HSE06//r2SCAN+rVV10 run on initially bare amorphous HfO2, after adsorbing 5.0 HBr per nm², reaction HBr(g) → HBr(surface, split or whole), 1.20 nm² cell (remark: not checked against measurements; a rebuilt layer, which a real surface needn't reach; one patch of a glass that a learned potential made) finished: average reaction energy from zero to this coverage = -1.34 eV, coverage-averaged reaction energy, 2.5 nm⁻² → this coverage = -0.86 eV
HSE06//r2SCAN+rVV10 run on hydroxylated (0001) surface of α-Al₂O₃ (15.3 bridging OH per nm²) after OH-to-Cl exchange of 15.3 per nm², reaction OH(surface) + HCl(g) → Cl(surface) + H2O(g), 1.37 nm² cell (remark: not checked against measurements; a rebuilt layer, which a real surface needn't reach) finished: average reaction energy from zero to this coverage = 0.49 eV, coverage-averaged reaction energy, 10.2 nm⁻² → this coverage = 0.87 eV
r2SCAN+rVV10 run on Ru(0001)-(2×2)-O (0.25 ML, hcp sites) after adsorption of 4.0 F/nm², reaction HF(g) → F(surface) + 1/2 H2(g), 1.01 nm² cell (remark: this method missed its lab check) finished: average reaction energy from zero to this coverage = -0.37 eV
RPBE//r2SCAN+rVV10 run on initially bare Si(111), with adatoms and rest atoms (2×2), after adsorbing 2.6 H per nm², reaction 1/2 H2(g) → H(surface), 1.53 nm² cell (remark: r2SCAN+rVV10 missed its lab check on metals; a rebuilt layer, which a real surface needn't reach) finished: average reaction energy from zero to this coverage = -0.86 eV, coverage-averaged reaction energy, 1.3 nm⁻² → this coverage = -0.99 eV
HSE06//r2SCAN+rVV10 run on clean p(2×2)-reconstructed Ge(100) surface with asymmetric (buckled) dimers after uptake of 0.8 O atoms/nm², reaction H2O(g) → O(surface) + H2(g), 1.28 nm² cell (remark: r2SCAN+rVV10 missed its lab check on metals; a rebuilt layer, which a real surface needn't reach) finished: average reaction energy from zero to this coverage = 0.35 eV
r2SCAN+rVV10 run on initially bare Cu(111), after adsorbing 4.6 N per nm², reaction N(g) → N(surface), 0.66 nm² cell (remark: this method missed its lab check; a rebuilt layer, which a real surface needn't reach) finished: average reaction energy from zero to this coverage = -3.88 eV
r2SCAN+rVV10 run on hydroxylated wurtzite ZnO(0001), with 5.6 bridging OH per nm², after replacing 5.5 OH per nm² by F, reaction OH(surface) + HF(g) → F(surface) + H2O(g), 1.08 nm² cell (remark: not checked against measurements; the polar slab has an unscreened field) finished: average reaction energy from zero to this coverage = -0.37 eV, coverage-averaged reaction energy, 3.7 nm⁻² → this coverage = -0.24 eV
r2SCAN+rVV10 run on Al(110) surface carrying 13.3 adsorbed hydrogen atoms per nm², with no termination before adsorption, reaction H(g) → H(surface), 0.90 nm² cell (remark: this method missed its lab check; a rebuilt layer, which a real surface needn't reach) finished: average reaction energy from zero to this coverage = -2.36 eV
rev-vdW-DF2//r2SCAN+rVV10 run on hydroxylated monoclinic ZrO2(-111), with 4.5 bridging OH per nm², after replacing 4.5 OH per nm² by F, reaction OH(surface) + HF(g) → F(surface) + H2O(g), 1.33 nm² cell (remark: not checked against measurements) finished: average reaction energy from zero to this coverage = -0.45 eV, coverage-averaged reaction energy, 3.0 nm⁻² → this coverage = -0.38 eV
r2SCAN+rVV10 run on initially clean MgO(100) with 8.5 adsorbed HF molecules per nm², reaction HF(g) → HF(surface, split or whole), 1.41 nm² cell (remark: not checked against measurements; a rebuilt layer, which a real surface needn't reach) finished: average reaction energy from zero to this coverage = -1.88 eV, coverage-averaged reaction energy, 5.7 nm⁻² → this coverage = -1.69 eV
r2SCAN+rVV10 run on restructured amorphous Si₃N₄ surface bearing NH₂ and NH following uptake of 1.7 HCl per nm², reaction HCl(g) → HCl(surface, split or whole), 1.16 nm² cell (remark: not checked against measurements; a rebuilt layer, which a real surface needn't reach; its edge-sharing tetrahedra may be unusually reactive; one patch of a glass that a learned potential made) finished: average reaction energy from zero to this coverage = -1.89 eV, coverage-averaged reaction energy, 0.9 nm⁻² → this coverage = -1.51 eV
RPBE//r2SCAN+rVV10 run on rearranged form of α-cristobalite SiO2(101) with NH2, after replacing 1.2 NH2 per nm² by Cl, reaction NH2(surface) + 1/2 Cl2(g) → Cl(surface) + 1/2 N2(g) + H2(g), 1.63 nm² cell (remark: not checked against measurements; the surface is metastable, as it has a lower form) finished: average reaction energy from zero to this coverage = -0.51 eV
rev-vdW-DF2//r2SCAN+rVV10 run on fluorinated bixbyite In₂O₃(111), 3.4 bridging F nm⁻², after 2.3 O nm⁻² were each replaced by 2 F, reaction O(surface) + F2(g) → 2 F(surface) + 1/2 O2(g), 1.78 nm² cell (remark: not checked against measurements; a rebuilt layer, which a real surface needn't reach) finished: average reaction energy from zero to this coverage = -4.18 eV
RPBE//r2SCAN+rVV10 run on initially clean rutile TiO₂(110) with 5.2 adsorbed HCl molecules per nm², reaction HCl(g) → HCl(surface, split or whole), 1.15 nm² cell (remark: not checked against measurements; a rebuilt layer, which a real surface needn't reach; sensitive to the slab's thickness) finished: average reaction energy from zero to this coverage = -0.29 eV, coverage-averaged reaction energy, 3.5 nm⁻² → this coverage = 0.09 eV
r2SCAN+rVV10 run on Mo(110) surface carrying 7.2 adsorbed bromine atoms per nm², with no termination before adsorption, reaction 1/2 Br2(g) → Br(surface), 0.84 nm² cell (remark: this method missed its lab check) finished: average reaction energy from zero to this coverage = -2.88 eV, coverage-averaged reaction energy, 4.8 nm⁻² → this coverage = -2.48 eV
RPBE//r2SCAN+rVV10 run on rearranged form of bare C54-TiSi2(001), after adsorbing 0.6 H per nm², reaction H(g) → H(surface), 1.57 nm² cell (remark: not checked against measurements) finished: average reaction energy from zero to this coverage = -2.42 eV
r2SCAN+rVV10 run on initially bare Pt(111), after adsorbing 30.0 O per nm², reaction H2O(g) → O(surface) + H2(g), 0.80 nm² cell (remark: this method missed its lab check; a rebuilt layer, which a real surface needn't reach; r2SCAN+rVV10's magnetism here may be an artefact) finished: average reaction energy from zero to this coverage = 1.60 eV
rev-vdW-DF2//r2SCAN+rVV10 run on initially bare TiN(100) after substitution of 2.8 N/nm² by O, reaction N(surface) + H2O(g) + 1/2 H2(g) → O(surface) + NH3(g), 0.71 nm² cell (remark: not checked against measurements) finished: average reaction energy from zero to this coverage = -0.51 eV, coverage-averaged reaction energy, 1.4 nm⁻² → this coverage = -0.45 eV
RPBE//r2SCAN+rVV10 run on W(110) surface carrying 14.2 adsorbed fluorine atoms per nm², with no termination before adsorption, reaction F(g) → F(surface), 0.85 nm² cell (remark: r2SCAN+rVV10 missed its lab check) finished: average reaction energy from zero to this coverage = -4.40 eV
HSE06//r2SCAN+rVV10 run on AlN(10-10), with one OH on each top Al and one H on each top N, after adsorbing 6.5 HF per nm², reaction HF(g) → HF(surface, split or whole), 0.93 nm² cell (remark: not checked against measurements; a rebuilt layer, which a real surface needn't reach; the starting surface has a lower form) finished: average reaction energy from zero to this coverage = -1.89 eV, coverage-averaged reaction energy, 4.3 nm⁻² → this coverage = -1.63 eV
r2SCAN+rVV10 run on initially bare NiAl(110), after adsorbing 4.3 Cl per nm², reaction 1/2 Cl2(g) → Cl(surface), 0.92 nm² cell (remark: this method missed its lab check) finished: average reaction energy from zero to this coverage = -2.14 eV, coverage-averaged reaction energy, 1.1 nm⁻² → this coverage = -2.16 eV
HSE06//r2SCAN+rVV10 run on Si0.5Ge0.5(100), with OH on each dimer's Si and H on its Ge, on alternate sides of the row, after replacing 2.4 OH per nm² by F, reaction OH(surface) + HF(g) → F(surface) + H2O(g), 1.23 nm² cell (remark: r2SCAN+rVV10 missed its lab check on metals; one random arrangement of the alloy) finished: average reaction energy from zero to this coverage = -0.41 eV, coverage-averaged reaction energy, 1.6 nm⁻² → this coverage = -0.41 eV